DFT results

Si(100)-(2×1), with one H on each dimer atom, etch step (*Si)2(*SiH)SiF + HF(g) → (*Si)(*SiH)SiF2 + *SiH (HF breaking the Si-Si back bond; doped with As; As in place of a subsurface Si, two bonds from the site), 1.18 nm² cell by r2SCAN+rVV10 (remark: a state is metallic, and so sensitive to the k-mesh; for very heavy doping, and the dopant's effect is uncertain by about 0.1 eV) → length of the new silicon–fluorine bond in the reaction product 1.60 Å, length of the new silicon–hydrogen bond in the reaction product 1.49 Å
a-SiO$_{2}$ (4.1 Si-CH$_{3}$/nm²), etch step (*O)3Si(CH3) + HF(g) → (*O)2SiF(CH3) + *OH (HF breaking the Si-O back bond), Si center with bond distances of 1.62, 1.64 and 1.67 Å to O and 1.85 Å to C before reaction, 1.62 Å bond cleaved, 1.45 nm² simulation cell by r2SCAN+rVV10 (remark: may include the release of crowding strain; one patch of a glass that a learned potential made; one site of one small amorphous model) → length of the new silicon–fluorine bond in the reaction product 1.59 Å, length of the new oxygen–hydrogen bond in the reaction product 0.96 Å